DFT results

Q: What does G0W0 from r2SCAN give for HgCd2O3 (R-3m)?
A: The computed excess of the least direct gap over the band gap by G0W0, before the exciton is 0.16 eV.

Task: estimate the DFT-r2SCAN result for Mg8ZnIr7F48 (R-3) (remark: the magnetic order is undecided).
Answer: largest atomic moment 0.62 μB, magnetisation 0.13 T, size of the spin polarisation at Fermi level 100 % and lead of parallel spins over the best other order 2 meV per magnetic atom

Q: What does HSE06, as a correction to r2SCAN+rVV10 give for the (1 3 0) facet of CuYBaTe3 (Cmcm, orthorhombic) (remark: about 1.0 eV more on a face of like energy)?
A: The ionisation energy by HSE06 is 4.32 eV and the electron affinity by HSE06 is 3.14 eV.

Task: estimate the r2SCAN+rVV10 result for YCsS4 (P4/nbm, tetragonal).
Answer: net magnetic moment 0.0 μB/atom

Task: estimate the r2SCAN+rVV10 result for AgMnP2S6 (C2).
Answer: barrier to sliding 1.39 meV/Å² and barrier to sliding, at the harder gap if there are two 1.39 meV/Å²

Task: estimate the DFT-r2SCAN result for anti-Ruddlesden-Popper Sr4P2O.
Answer: shear modulus 37 GPa and Young's modulus 90 GPa

Task: estimate the the study of doping limits (r2SCAN+rVV10, against HSE06's band edges) result for Mg4Te3S (Pmm2, orthorhombic).
Answer: n-type doping limit below the conduction-band bottom -0.47 eV, p-type doping limit above the valence-band top 0.14 eV and lower doping limit -0.47 eV

Q: What does DFT-HSE06 give for V4BaO8 (C2/m, monoclinic)?
A: The volume is 15 Å³/atom.

Task: estimate the DFT-r2SCAN result for InRbTe2 (I-42d, tetragonal).
Answer: formation energy -0.9 eV/atom

Q: What does r2SCAN+rVV10 give for GaSn16B7F56 (Cm, monoclinic)?
A: The net magnetic moment is 0.0 μB/atom.

Q: What does DFT-r2SCAN give for Ni3Hf2Si4 (Cmce, orthorhombic)?
A: The net magnetic moment is 0.0 μB/atom.

Q: What does r2SCAN+rVV10 give for Sc2Co3Al (R-3m) (remark: the magnetic order is undecided)?
A: The largest atomic moment is 1.57 μB, the magnetisation is 0.00 T, the size of the spin polarisation at Fermi level is 0.00 % and the lead of parallel spins over the best other order is -3 meV per magnetic atom.

Task: estimate the r2SCAN+rVV10 result for TbAgAl3 (I-4m2).
Answer: formation energy -0.4 eV/atom

Task: estimate the PBEsol with ACBN0's U's result for NbCuO3F (P-1, triclinic).
Answer: mean U of the most electronegative anion's p shell by ACBN0 0.80 eV

Task: estimate the RPBE against the same mixture relaxed again result for Ni3Si4 (R-3m, rhombohedral) (compare: mixture).
Answer: energy in RPBE above the mixture of its competing phases 48 meV per atom

Q: What does DFT-r2SCAN give for Zn4Se3S (P-43m, cubic)?
A: The net magnetic moment is 0.0 μB/atom.

Q: What does HSE06 without dispersion (on r2SCAN+rVV10's structures) give for tungsten sulfide selenide (P-3m1, trigonal) (scheme: MBD-FI, parts: layers)?
A: The exfoliation energy in HSE06 without a dispersion term is -2.8 meV/Å².

Task: estimate the r2SCAN+rVV10 result for Ca2MgCu2 (P4/mbm).
Answer: mean surface energy of the equilibrium shape 0.879 J/m², share of the equilibrium shape on its main form of face 38 %, flatness of the equilibrium shape 1, elongation of the equilibrium shape 1, sphericity of the equilibrium shape 0.96 and formation energy of a 5 nm particle 0.089 eV per atom

Task: estimate the r2SCAN+rVV10 result for the (10-1) surface of Na2VO3 (C2/m).
Answer: semilocal ionisation energy 3.27 eV and semilocal electron affinity 2.38 eV

Q: What does r2SCAN+rVV10 give for the (1 0 3) facet of SnBeAg2Se4 (I-42m, tetragonal)?
A: The surface energy is 0.5 J/m2.

Q: What does DFT-PBEsol give for the (1 1 1) facet of CoZr2P (P21/m, monoclinic) (spin polarization neglected)?
A: The surface energy is 1.8 J/m2.

Q: What does DFT-HSE06 give for osmium sesquisilicide (P-4c2, tetragonal)?
A: The computed band gap is 1.3 eV.
When Os2Si3 (Ru2Si3 type, orthorhombic, Pbcn) is measured, the band gap is 2.3 eV (300 K, direct).

Q: What does DFT-PBEsol give for Hf4ScN4 (I4/m, tetragonal)?
A: The bulk modulus is 223 GPa.

Task: estimate the DFT-r2SCAN result for Be31ZnO32 (Fmm2, orthorhombic).
Answer: shear modulus 133 GPa and Young's modulus 328 GPa